Simulation summary

formula, symmetry, system, functional, remark, result
Sc₀.₁₂₅Bi₀.₈₇₅VO₄, I4₁/amd, chemically disordered alloy, r2SCAN meta-GGA, -, formation energy -2.23 eV/atom
NaPrTe2, Fd-3m, "(100) surface, ending in NaPrTe2 over NaPrTe2", r2SCAN+rVV10, -, specific surface energy 0.44 J/m²
monoclinic calcium aluminum nitride Ca₃Al₂N₄, C2/c, "point defect C_N, crystallographic site 8f, atomic coordinates (0.12, 0.32, 0.02)", r2SCAN with HSE06 band edges, -, number of unpaired electrons in the +1 charge state 2; number of unpaired electrons in the 0 charge state 1; number of unpaired electrons in the -1 charge state 0.00
rhombohedral strontium palladium oxide Sr₄PdO₆(101̄1), R3̄c, "outermost layer Sr, subsurface O, from the bulk band edges", r2SCAN meta-GGA, -, EA 2.24 eV
orthorhombic calcium palladium oxide Ca₂PdO₄, Pbam, "point defect F_O, site multiplicity 4, Wyckoff letter h, frac. coords 0.13 0.8 0.5", r2SCAN with HSE06 band edges, further charges may be stable, number of unpaired electrons in the +1 charge state 0.00; number of unpaired electrons in the 0 charge state 1
Y2C electride, R-3m, -, r2SCAN+rVV10, -, magnetization M 0.10 μB/atom
ZnGe0.625Si0.375P2, I-42d, random alloy, HSE06 hybrid DFT, -, calculated bandgap energy 1.94 eV
rhombohedral sodium niobium nitride NaNbN₂(0001), R3̄m, "outermost layer half a plane of Na, subsurface N, from the bulk band edges", r2SCAN meta-GGA, "The ionisation energy lies outside the usual range, so it may be wrong", ionization potential (IP) 1.20 eV
Zr2Ni2GaBi, I-42d, "(001) surface, ending in 2 Ni over Zr, from the bulk band edges", r2SCAN meta-GGA, -, EA 3.83 eV
Hf₂Ge₀.₂₅Ni₀.₇₅, I4/mcm, chemically disordered alloy, r2SCAN meta-GGA, -, enthalpy of mixing 30.4 meV per atom; alloy interaction parameter 0.486 eV per shared site; density 12.77 g cm⁻³; unit-cell volume increase over the Vegard value 0.5 %
tetragonal Be₂SnSiAs₄(101), I4̄, "outermost layer As, subsurface Be and As, from the bulk band edges", r2SCAN meta-GGA, -, ionization potential (IP) 5.13 eV
tetragonal strontium titanium nitride SrTiN₂, P4/nmm, "point defect Al_Ti, at the defect's most favorable μ limit", r2SCAN with HSE06 band edges, further charges may be stable, defect formation energy at mid-gap 1.26 eV
monoclinic tantalum niobium carbide TaNb₅C₄(001), C2/m, "outermost layer half a plane of Nb, subsurface Nb and C", r2SCAN meta-GGA, -, specific surface energy 2.79 J/m²
monoclinic aluminum telluride Al₂Te₅, C2/m, "point defect V_Te⁰, Wyckoff 4i, x = 0.41, y = 0, z = 0.12, tellurium-rich growth", r2SCAN+rVV10, -, formation energy before relaxation 2.36 eV; Δμ_tot 0.0 Bohr magnetons
tetragonal RuZn₃ intermetallic, I4/mmm, "(001) slab, outermost layer 2 Zn, subsurface Zn", r2SCAN meta-GGA, -, E_vac − EF 4.74 eV
hexagonal titanium niobium sulfide TiNb₃S₆, P6₃22, "point defect V_S⁰, S-rich growth conditions", r2SCAN meta-GGA, -, formation energy E_f 3.99 eV